{"compound": "La2Mo6S9", "space_group": "P-1", "method": "r²SCAN", "crystallographic density Dx [g/cc]": 5.43, "energy relative to competing phases [meV/atom]": 5, "atomization energy per atom [eV per atom]": 5.32}
{"compound": "KIr2Sb2", "space_group": "P4/nmm", "method": "r2SCAN+rVV10", "crystallographic density Dx [g/cc]": 10.12, "atomization energy per atom [eV per atom]": 4.54, "DOS(EF) [per eV per atom]": 0.503}